Calculated properties

Within PET-OMat-S (machine-learned potential), LaScPtFeZn4 in Amm2 (remark: without LO-TO splitting) is found to have a highest optical phonon frequency at Γ of 219 cm^-1.